formula, system, functional, remark, result
dissociation of adsorbed SiH3CH3 into adsorbed SiH2CH3 and adsorbed H on the Si-terminated (011) surface of IrSi (b < a < c setting) precovered with 5.1 F per nm², slab area 1.57 × 10⁻¹⁴ cm² per cell, harmonic transition-state theory on RPBE//rev-vdW-DF2, it may split as it lands, log10 of the forward rate constant in s⁻¹ (200 °C) 9.7; log10 of the forward rate constant in s⁻¹ (300 °C) 10.1; log10 of the forward rate constant in s⁻¹ (400 °C) 10.4
amorphous Ga2O3, "O atom (bonded to 3 Ga; 2.79 Å from the defect) at an O vacancy (charge 0; the missing O was bonded to 4 Ga; nearest metals Ga at 1.2 Å, Ga at 1.7 Å, Ga at 2.2 Å, Ga at 2.5 Å and Ga at 3.5 Å)", DFT-r2SCAN, not checked against measurements; a learned potential made the glass; with the core hole its sign may differ, initial-state O 1s binding-energy shift (relative to its element's mean in the defect-free film) 0.43 eV; initial-state O 1s binding-energy shift (relative to the same atom without the defect) -0.21 eV